CrB-type YSi (No. 63), uniaxial [100] strain of +1.6% | HSE06 | frequency of the lowest Γ-point optical mode (negative values denote imaginary frequencies) 150.5 cm-1
ZrNbAs (I4/mmm), +1.6% biaxial strain in the (001) plane | PBEsol | frequency of the lowest Γ-point optical mode (negative values denote imaginary frequencies) 108.7 cm-1
Al4PAsSb2 (Pmm2) | SevenNet-l3i5 (machine-learned potential) | frequency of the lowest Γ-point optical mode (negative values denote imaginary frequencies) 65.55 cm-1
BiAl2Ni3 (No. 187) | r²SCAN | frequency of the lowest Γ-point optical mode (negative values denote imaginary frequencies) 115.5 cm-1